r²SCAN run on a-InGaZnO4 (low density, 5.24 g/cc), Zn atom (bonded to 4 O; 3.78 Å from the defect) at an O vacancy holding two H (charge +2; as one H on metal and a hydroxyl; the missing O was bonded to 2 Ga and 2 Zn; nearest metals Ga at 1.8 Å, Ga at 1.9 Å, Zn at 2.6 Å, Zn at 3.4 Å and Zn at 3.6 Å) (remark: not checked against measurements; a learned potential made the glass; includes a lasting rearrangement of the glass; without the cell's charged background, about 0.2 eV higher per unit of positive charge; with the core hole its sign may differ) finished: initial-state Zn 1s binding-energy shift (relative to its element's mean in the defect-free film) = -0.22 eV, initial-state Zn 1s binding-energy shift (relative to the same atom without the defect) = -0.09 eV